r²SCAN run on Pt8Y2As (Amm2) finished: interband ε2 at 3 eV = 12, interband ε2 at 5 eV = 7.1
r2SCAN+rVV10 run on AuPd2Cs2 (R-3m) finished: average net Bader charge per Cs atom = 0.52 e, average net Bader charge per Pd atom = -0.29 e, average net Bader charge per Au atom = -0.47 e
r²SCAN run on Sn3ZnMg4 (P4/mmm) finished: unscreened Drude ħω_p = 8.83 eV, smallest principal Drude plasma energy ħω_p = 6.47 eV, lowest plasmon frequency = 12.67 eV, −Re(ε)/Im(ε) at a wavelength of 633 nm = 1.1, fraction of incident sunlight absorbed by an opaque specimen = 16 %, visible light transmittance of a 10 nm film = 15 %
r2SCAN shifted to the HSE06 gap run on LiZrRhGe (F-43m) finished: n∞ = 3.91, high-frequency dielectric constant = 15.3, RI at 589 nm = 4.70, photon energy hν at the 1 per micron onset of direct absorption = 2.58 eV, calculated absorption onset energy minus bandgap = 0.50 eV, photon energy hν at the 10 per micron onset of direct absorption = 2.65 eV
r2SCAN+rVV10 run on C10H14N2O6S2 (P2_1/c) finished: hole effective mass along the c axis = 2.2 m_0, b-axis hole effective mass = 2.3 m_0
r²SCAN run on Sn3FeSc3 (C2/m) finished: electronic density of states N(EF) with SO coupling = 0.54 per eV per atom
r²SCAN run on Al4BaS7 (Pmn2_1) finished: electron band mass = 0.52 m_0
r2SCAN+U run on Ce2Cs5Cl12 (C2/m) finished: average net Bader charge per Cs atom = 0.88 e, average net Bader charge per Ce atom = 2.23 e, average net Bader charge per Cl atom = -0.74 e
r²SCAN run on calciborite (calcium metaborate) (Pccn) finished: electron band mass = 0.63 m_0
r²SCAN run on Nb14PdPt (Cmmm) finished: ε1 at 633 nm = -12, ε2 at 633 nm = 26
r2SCAN+rVV10 run on AlCa11Sb9 (Iba2) finished: mean atomic volume = 29 Å³/atom
r²SCAN run on HfTeS4 (P2/m) finished: bandgap (r2SCAN, SOC not included) = 1.27 eV
HSE06 run on Co2CuCsCl8 (R-3) finished: size of the largest magnetic moment inside any cobalt atomic sphere = 2.51 μB, size of the largest magnetic moment inside any copper atomic sphere = 0.81 μB
r2SCAN+rVV10 run on C2H7N5O4 (P2_1/c) finished: NN H–N separation = 1.01 Å, NN C–H separation = 1.08 Å, NN O–N separation = 1.25 Å, NN C–N separation = 1.32 Å
r²SCAN run on RhRuLa2P2O2 (P-4m2), 99Ru Mössbauer spectrum finished: isomer shift (IS) at the Ru site relative to Ru metal = -0.38 mm/s
r²SCAN run on Ir5FeMg2B2 (P4/mbm) finished: density of electronic states at εF = 0.27 per eV per atom
r²SCAN run on BiIn2Pt9 (P4/mmm) finished: Pt 5d projected DOS at the Fermi level (states/eV per Pt atom) = 0.60, In 5s projected DOS at the Fermi level (states/eV per In atom) = 0.060, In 5p projected DOS at the Fermi level (states/eV per In atom) = 0.035, Bi 6s projected DOS at the Fermi level (states/eV per Bi atom) = 0.002, Bi 6p projected DOS at the Fermi level (states/eV per Bi atom) = 0.060
r²SCAN run on Sn3Zn4AgSr2 (P-4m2) finished: mass density = 6.44 g/cm3
r2SCAN+rVV10 run on In2Se3 (R-3) finished: NN In–Se separation = 2.72 Å
r²SCAN run on ZnAuLaGe2 (I-4m2) finished: average volume of lanthanum atoms by Bader partitioning = 22.6 Å^3, average volume of gold atoms by Bader partitioning = 23.5 Å^3, average volume of zinc atoms by Bader partitioning = 15.2 Å^3, average volume of germanium atoms by Bader partitioning = 20.1 Å^3
r²SCAN run on W2Ta6Ti (C2/m) finished: E_form = 0.0 eV/atom
r²SCAN run on TiPd9Al2 (P4/mmm) finished: n(Ti 3d) per atom summed over filled states = 2.7, centroid of the occupied Ti 3d PDOS (EF = 0) = -2.47 eV, n(Pd 4d) per atom summed over filled states = 9.3, centroid of the occupied Pd 4d PDOS (EF = 0) = -2.93 eV, n(Al 3p) per atom summed over filled states = 1.9, centroid of the occupied Al 3p PDOS (EF = 0) = -3.90 eV
r²SCAN run on MnZrAs2 (P4/nmm) finished: n(Zr 4d) per atom summed over filled states = 3.1, centroid of the occupied Zr 4d PDOS (EF = 0) = -3.21 eV, n(Mn 3d) per atom summed over filled states = 5.7, centroid of the occupied Mn 3d PDOS (EF = 0) = -2.49 eV, n(As 4s) per atom summed over filled states = 1.6, centroid of the occupied As 4s PDOS (EF = 0) = -11.93 eV
r2SCAN+rVV10 run on In2BaSb2 (P6_3/mmc) finished: centroid of the occupied Sb 5s PDOS (EF = 0) = -9.73 eV, n(Sb 5p) per atom summed over filled states = 4.0, centroid of the occupied Sb 5p PDOS (EF = 0) = -2.80 eV